{"compound": "conversion of adsorbed AlH(CH₃)₂Cl and adsorbed NiCl into adsorbed AlH(CH₃)Cl and adsorbed Ni(CH₃)Cl on Al/Ni-terminated NiAl(110)", "method": "harmonic transition-state theory on rev-vdW-DF2", "remark": "this method missed its lab check on barriers; the path may rise further; only an estimate, as no saddle converged", "common logarithm of the rate constant of the forward reaction in s⁻¹ per site, at 200 °C and unit coverages": 7.9, "common logarithm of the rate constant of the forward reaction in s⁻¹ per site, at 300 °C and unit coverages": 8.7, "common logarithm of the rate constant of the forward reaction in s⁻¹ per site, at 400 °C and unit coverages": 9.2, "log10 of the site-normalized backward rate constant in s⁻¹ at unit coverages, 300 °C": 0.9}
{"compound": "the third transition state in the aqueous cleavage of the Ge-Sn bond of Ge(OH)3-SnH3 (a cluster model of GeSn) by OH⁻", "system": "3 further explicit waters, etchant at 1 mol/L, associative path; at this point: H transfer", "method": "B3LYP-D4/C-PCM", "Ge(central)–Sn(leaving) bond length [Å]": 4.272, "imaginary-mode frequency νi (magnitude) [cm⁻¹]": 1084}
{"compound": "slab of Pca2_1 Hf₀.₅Zr₀.₅O₂(111) in contact on both sides with the (111) surface of short-circuited platinum electrodes", "system": "6-cation-layer film, cation-ordered, fcc Pt electrodes strained to the film's lattice, monodomain, sharp interfaces, polarization referenced to the cubic fluorite phase", "method": "r2SCAN+rVV10", "remark": "not checked against measurements", "average out-of-plane polar displacement of cations relative to anions in the bulk [Å]": 0.17}
{"compound": "elementary step CH₂C* → CH₂* + C* on the silicon-terminated (011) surface of IrSi (indexed with b < a < c)", "method": "harmonic transition-state theory on RPBE//rev-vdW-DF2", "remark": "the barrier may be too low, as DFT didn't follow the whole path", "log10(kf/s⁻¹) at 200 °C": -7.8, "log10(kf/s⁻¹) at 300 °C": -4.1, "log10(kf/s⁻¹) at 400 °C": -1.5, "log10 of the site-normalized backward rate constant in s⁻¹ at unit coverages, 300 °C": 6.2}
{"compound": "the gas-phase reaction IrCp(chd) + H2 → IrH(chd) + CpH", "system": "chd: 1,3-cyclohexadiene", "method": "PBE0-D3(BJ)", "remark": "not checked against measurements", "enthalpy of reaction at 298 K [kJ/mol]": 244.0, "entropy change of the reaction at 298 K and 1 bar [J/(mol K)]": 75}
{"compound": "interstitial H in a non-crystalline In-Ga-Zn mixed oxide (In:Ga:Zn = 5:1:3 by moles of metal)", "system": "N = 168 atoms, sample 3", "method": "HSE06 (relaxed in HSE06)", "remark": "a learned potential made the glass; not checked against measurements; the RPA puts such levels lower in energy", "(+1/-1) CTL below the CBM (minimum-energy site for each charge, hydridic H only at -1) [eV]": -1.27, "E_CBM − ε(+1/-1), each charge state in its own ground-state site [eV]": -1.00}
{"compound": "loss of one H atom from adsorbed NH₃ to the Ru(0001) surface, leaving NH₂* and H*, at an oxygen precoverage of 11.8 atoms per nm²", "system": "supercell area of 1.02 nm²", "method": "rev-vdW-DF2", "TS N···H distance (bond cleavage) [Å]": 1.71, "ν_imag of the transition state (magnitude, slab frozen) [cm⁻¹]": 838, "total net Bader charge of the adsorbed species in the TS geometry [e]": -0.17, "ΔZPE‡ (forward) [eV]": -0.28}
{"compound": "cubic Al-Sc compound Al₃Sc", "space_group": "Pm3̄m, No. 221", "method": "RPBE on rescaled r2SCAN geometries", "remark": "not checked against measurements", "bulk ballistic conductance per unit area along [010] at room temperature [×10¹⁵ S/m²]": 0.574}
{"compound": "an isolated pair of neutral Co and Zn atoms", "system": "lowest electronic state found, spin-unrestricted", "method": "scalar-relativistic r2SCAN", "mean-square total spin ⟨S²⟩ at a distance of 0.25 Å": 3.77, "mean-square total spin ⟨S²⟩ at a distance of 0.3 Å": 0.75, "mean-square total spin ⟨S²⟩ at a distance of 0.35 Å": 0.75, "mean-square total spin ⟨S²⟩ at a distance of 0.4 Å": 0.76, "mean-square total spin ⟨S²⟩ at a distance of 0.45 Å": 0.76, "mean-square total spin ⟨S²⟩ at a distance of 0.5 Å": 0.76}
{"compound": "pristine GaAs(001) c(4×4)β", "system": "reaction Ga(C2H5)3(g) → Ga(C2H5)2* + C2H5* (dissociative adsorption) at the two atoms of one dimer (bare As and bare As), middle dimer of the dimer group, 1.28 nm² slab cell", "method": "RPBE//r2SCAN+rVV10", "remark": "r2SCAN+rVV10 missed its lab check on barriers", "energy barrier measured from the adsorbed state [eV]": 1.64, "relative energy of the transition state (zero = separated reactants) [eV]": 2.04, "reverse reaction barrier [eV]": 1.91, "ΔE‡_overall, largest rise from any state to a subsequent one [eV]": 2.04}
{"compound": "amorphous Al₂O₃ with 7.2×10¹⁴ OH/cm²", "system": "reaction OH* + BuCCH → C6H9* + H2O (BuCCH = 1-hexyne), A = 1.11 nm², P = 10 Pa", "method": "transition-state theory on HSE06-D3(BJ)//r2SCAN+rVV10", "remark": "not checked against measurements; one patch of a glass that a learned potential made; the slab has a lower form", "EA (Arrhenius) for volatile product desorption at 250 °C [eV]": 0.98, "log10(k_des/s⁻¹) of the gaseous product at 250 °C": 7.3}
{"compound": "rutile SnO₂", "space_group": "P4₂/mnm, No. 136", "system": "fluorine-nitrogen pair (F_O–N_O), most stable geometry for each charge state", "method": "DD-r2SCAN", "remark": "the supercell may bias an open shell's anisotropy; not checked against measurements", "sensitivity of the defect formation energy to biaxial tensile strain in the (001) plane, charge state +1, electron chemical potential at the VBM [meV/%]": -41, "first derivative of the defect formation energy with respect to tensile strain, [100] uniaxial stress, q = +1, Fermi level pinned at the top of the valence band [meV/%]": -8}
{"compound": "amorphous In₂O₃ network", "system": "reaction In-O + H2O → In-OH + H-O of one molecule with one In-O bond, at one 2.23 Å bond picked as typical, with the attacked In bonded to 6 O, and the leaving O to 4 In at angles of 101°, 103° and 114° to the bond, at the transition state", "method": "r2SCAN+rVV10", "remark": "a learned potential made the glass; other bonds change too", "d(In–O) between the attacked and leaving atoms [Å]": 2.71, "In–O distance (attacked atom to the molecule's O) [Å]": 2.29, "internuclear distance r from the transferred H to the O of the attacking molecule [Å]": 1.42, "internuclear distance r from the migrating H to the leaving-group O [Å]": 1.00}
{"compound": "clean (110) surface of tungsten", "system": "surface W atom (bonded to 10 W, and to Si and Cl of the adsorbate; 0.1 Å above the adsorbate-free surface's top heavy atom; one of 2 alike) beside reacted SiHCl3 (split into Cl2HSi (on W) and Cl (on W)), at a coverage of 0.88/nm²", "method": "r2SCAN on r2SCAN+rVV10 geometries", "remark": "other products may be lower", "ground-state partial charge on W from Bader analysis [e]": 0.14, "final-state Bader charge of W, including the core-hole charge [e]": -0.47, "initial-state W 4f7/2 CLS range over like atoms (max − min) [eV]": 0.21}
{"compound": "cubic GaP", "system": "magnesium interstitial defect (Mgᵢ)", "method": "r2SCAN with HSE06 band edges", "remark": "a lower state may be missing", "ZPL for capture of a valence-band hole (initial charge state 0) [eV]": 1.37, "lattice relaxation energy for hole capture by the 0 charge state [eV]": 0.65, "mean phonon energy ħω for hole capture at q = 0 [meV]": 17, "classical hole capture barrier (q = 0) [eV]": 0.20, "emission bandwidth at room temperature for hole capture by a center of charge 0 [eV]": 0.44}
{"compound": "isolated slab with 3 metal-atom layers built from bulk Fm-3m ZrO₂ in the (110) orientation", "system": "bare surfaces, constrained to its original symmetry", "method": "LDA on r2SCAN+rVV10 geometries", "remark": "not checked against measurements; keeps its phase only while its symmetry is held", "surface energy per unit area (mean of both faces) [J m⁻²]": 1.97, "excess energy over the monoclinic bulk crystal (space group P21/c) [meV per cation]": 1590.8, "magnitude of the vacuum potential step across the slab [eV]": 0.00}
{"compound": "gaseous ScH2(OH)", "system": "name: dihydrido(hydroxo)scandium", "method": "binary-encounter-Bethe (BEB) theory on Hartree-Fock orbitals with an ωB97M-V threshold", "remark": "not checked against measurements; Hartree-Fock's electronic state may differ from DFT's", "peak total electron-impact ionisation cross-section [Å²]": 6.54, "electron ionization (EI) cross-section peak energy [eV]": 70}
{"compound": "amorphous 2:1:1 indium-gallium-zinc oxide", "system": "Ga atom (bonded to 5 O; 2.94 Å from the defect) at interstitial H (charge -1; as a hydroxyl; nearest metals In at 2.7 Å, In at 2.8 Å, In at 2.9 Å, Ga at 2.9 Å and Ga at 2.9 Å)", "method": "HSE06 on r2SCAN geometries", "remark": "such values missed their lab check; a learned potential made the glass; metals trap two of the electrons, and in HSE06 such forms are almost never as stable as charge +1; includes a lasting rearrangement of the glass", "quadrupole interaction constant C_Q of the ⁷¹Ga nucleus [MHz]": 12.1}
{"compound": "gaseous ZnEt(iPr)⁻", "system": "doublet, anion of: ethyl(isopropyl)zinc", "method": "ωB97X-D3(BJ)", "remark": "more diffuse functions might bind the anion more; the ion is at best metastable", "zero-point energy correction [eV]": 4.218}
{"compound": "gaseous ZrCp(OH)2", "system": "name: (cyclopentadienyl)dihydroxozirconium", "method": "ωB97X-D3(BJ)", "shortest center-to-ligand Zr-C distance [Å]": 2.478, "longest Zr(center)–C(ligand) distance [Å]": 2.532, "zirconium–oxygen distance (centre to ligand) [Å]": 1.943, "smallest Cp(centroid)–Zr–O angle [°]": 120, "largest Cp(centroid)–Zr–O angle [°]": 124, "O–Zr–O interatomic angle [°]": 115}
{"compound": "Cu3Al", "space_group": "Pmmn", "system": "randomly placed Al vacancies, 6.2 per 100 lattice sites, or 25% of the Al sites", "method": "PBEsol", "root mean square deviation (RMSD) of atomic positions from the lattice sites [Å]": 0.05, "largest principal strain against the perfect crystal at equal volume (in any cell, uncertain by up to 2 points) [%]": 0.5}
{"compound": "isolated neutral Mg–Mg diatomic system", "system": "spin-polarized (unrestricted), lowest state found", "method": "scalar-relativistic LDA", "remark": "unlike r2SCAN's", "excess of α over β electrons at an interatomic distance of 2 Å": 0.00}
{"compound": "gaseous AlMe(SH)", "system": "name: methyl(sulfanyl)aluminium", "method": "ωB97M-V//ωB97X-D3(BJ)", "remark": "not checked against measurements", "vertical ionisation energy (VIE) [eV]": 7.40, "IE_ad [eV]": 6.55, "vertical first electron affinity [eV]": 1.09, "AEA [eV]": 1.49, "negative-ion vertical detachment energy [eV]": 1.76}
{"compound": "gas-phase dissociation ScCl2(OMe) → ScCl2 + OCH3", "method": "CCSD(T)//ωB97X-D3(BJ)", "remark": "not checked against measurements", "ΔE_diss(0 K) [eV]": 5.51}
{"compound": "reaction chain-C6* → CCCCC* + C* on Co/Si-terminated CoSi(100)", "system": "chain-C6: a chain of bare carbon atoms", "method": "RPBE//rev-vdW-DF2", "remark": "not checked against measurements; the surface itself rearranges", "energy of reaction with all species adsorbed separately [eV]": 1.62}
{"compound": "gas-phase DEA reaction GeH₂Br₂ + e⁻ → GeHBr₂⁻ + H", "method": "B2GP-PLYP-D3(BJ)//ωB97X-D3(BJ)", "remark": "not checked against measurements", "reaction threshold energy from thermochemistry at 0 K [eV]": 0.19}
{"compound": "tetragonal Pt₂Si (platinum silicide)", "space_group": "I4/mmm, No. 139", "system": "nitrogen interstitial defect (Nᵢ)", "method": "RPBE + defect scattering theory", "remark": "not checked against measurements; another form has nearly the same energy", "direction-averaged residual resistivity per atomic percent in the dilute limit [μΩ cm per at.%]": 20.1}
{"compound": "4H-SiC", "system": "chromium substituting for carbon (Cr_C), substitutional site 2a, coordination number 4 with Si ligands, mean bond length at the site 1.89 Å", "method": "r2SCAN with HSE06 band edges", "remark": "such peaks were too low in GaN; this method missed its lab check on levels", "PL peak position for radiative hole capture by the 0 charge state [eV]": 1.62}
{"compound": "otherwise H-saturated Ge(110)", "system": "reaction SiHCl3(g) → SiHCl2* + Cl* (dissociative adsorption) at two bonded surface atoms (bare Ge and bare Ge), 1.36 nm² supercell", "method": "HSE06-D3(BJ)//r2SCAN+rVV10", "remark": "not checked against measurements", "ΔE_ads before reaction (negative if bound) [eV]": -0.52, "overall reaction energy, from the separated reactants to the product [eV]": -1.84}
{"compound": "O interstitial defect in a low-density amorphous InGaZnO₄ network (4.75 g cm⁻³)", "system": "peroxo site, q = 0 geometry: d(O–Zn) = 2.01 Å, d(O–In) = 2.25 Å, d(O′–Ga) = 1.90 Å, d(O′–In) = 2.27 Å", "method": "DD-PBE0", "remark": "a learned potential made the glass; not checked against measurements, and a related check on crystals missed; one site in one model", "trap depth Ec − Et (0/−2) [eV]": 1.59, "trap level Et − Ev (0/−2) [eV]": 2.54}
{"compound": "oxygen vacancy in 3:2:1 amorphous In-Ga-Zn oxide (In:Ga:Zn cation ratio)", "system": "averaged over 4 sites with 3 In and 1 Ga around the O site", "method": "HSE06", "remark": "a learned potential made the glass; not checked against measurements; the RPA puts such levels lower in energy; some of its traps are shallow in r2SCAN, and may ionise in a larger cell", "energy separation EC − ET for the +2/0 transition, each charge state having made any downhill hop [eV]": -0.36}
{"compound": "HfO₂/SiO₂ on (001) Si₀.₇₅Ge₀.₂₅ coherently strained to silicon", "system": "Si atom (bonded to 4 O at 1.62 to 1.63 Å; 2.4 Å into the amorphous SiO2 from the Si0.75Ge0.25/SiO2 interface at the channel's lower face) in a stack", "method": "r2SCAN ΔSCF on HSE06 geometries", "remark": "atoms' shifts narrowly missed their lab check; one small model of the interface; the alloy is an ordered stand-in; the frozen core made Si's shifts 12% too large in test molecules; includes this model's interface dipole", "Si 2p BE shift (reference: mean peak position inside the Si₀.₇₅Ge₀.₂₅) [eV]": 3.97}